CaAgZnSi2 in I-4m2, +1.5% isotropic strain within the (001) plane; HSEsol; electronic DOS in a window of about ±0.2 eV centered on the Fermi energy 0.158 states/eV per atom; strain energy per atom 4.156 meV atom⁻¹; mean biaxial stress (tension positive) 2.288 GPa
Sn2Si7C in R3m; OFR2; electronic DOS in a window of about ±0.2 eV centered on the Fermi energy 0.098 states/eV per atom